Computed values

PET-OMat-S (machine-learned potential) gives Na$_5$AlSe$_2$S$_2$ (No. 4) a lowest q = 0 optical phonon frequency ν$_{opt}$ (minus sign if imaginary) of 34.09 cm^-1. PET-MAD-S 1.6 (machine-learned potential) gives HfZr$_2$TiSi$_8$ (hafnium zirconium titanium silicide) (No. 8) a lowest q = 0 optical phonon frequency ν$_{opt}$ (minus sign if imaginary) of 122.6 cm^-1. PET-OMat-S (machine-learned potential) gives PtNi$_3$Ge$_2$Si$_2$ (No. 6) a lowest q = 0 optical phonon frequency ν$_{opt}$ (minus sign if imaginary) of 88.62 cm^-1. GGA-PBE predicts that Sc$_2$InN$_3$ (scandium indium nitride) (No. 139) (-1.5% biaxial strain parallel to (001), zero out-of-plane strain) has a lowest q = 0 optical phonon frequency ν$_{opt}$ (minus sign if imaginary) of 135.3 cm^-1. r2SCAN+D3(BJ) predicts that InGa$_2$P$_3$ (indium gallium phosphide) (No. 119) has a lowest q = 0 optical phonon frequency ν$_{opt}$ (minus sign if imaginary) of 76.50 cm^-1, an average electronic part of the relative permittivity of 9.471 and a directionally averaged long-wavelength refractive index of 3.078. GFN1-xTB (tight binding) gives ZrTi$_3$Se$_8$ (zirconium titanium selenide) (No. 21) a lowest q = 0 optical phonon frequency ν$_{opt}$ (minus sign if imaginary) of -62.89 cm^-1. GGA-PBEsol gives MgZn$_3$O$_4$ (magnesium zinc oxide) (No. 25) (biaxially strained by -2% in the (001) plane) a lowest q = 0 optical phonon frequency ν$_{opt}$ (minus sign if imaginary) of 82.14 cm^-1. GGA-PBEsol predicts that rock-salt LaAs (No. 225) (-0.5% uniaxial deformation along [111]) has a lowest q = 0 optical phonon frequency ν$_{opt}$ (minus sign if imaginary) of 129.1 cm^-1.